First-principles data

[rev-vdW-DF2] the reaction RhCl(PF3)* → RhCl* + PF3* on Rh(211): r(Rh···P) of the scissile bond in the transition structure = 2.86 Å, magnitude of the imaginary frequency at the transition state in the rigid-slab approximation = 96 cm⁻¹, net QTAIM charge on the adsorbate in the transition state = -0.35 e, ΔE_ZPE‡ for the forward reaction = -0.02 eV
[rev-vdW-DF2] Rh(PF3)(a) → Rh(a) + PF3(a) on the RhAl(110) surface terminated by both Al and Rh: r(Rh···P) of the scissile bond in the transition structure = 3.48 Å, magnitude of the imaginary frequency at the transition state in the rigid-slab approximation = 56 cm⁻¹, net QTAIM charge on the adsorbate in the transition state = -0.71 e, ΔE_ZPE‡ for the forward reaction = -0.01 eV
[rev-vdW-DF2] the reaction RhCl(PF3)* → RhCl* + PF3* on Si-terminated MnP-type RhSi(011) (axes b < a < c) (remark: a much lower path may exist): r(Rh···P) of the scissile bond in the transition structure = 3.75 Å, magnitude of the imaginary frequency at the transition state in the rigid-slab approximation = 27 cm⁻¹, net QTAIM charge on the adsorbate in the transition state = -1.00 e, ΔE_ZPE‡ for the forward reaction = -0.01 eV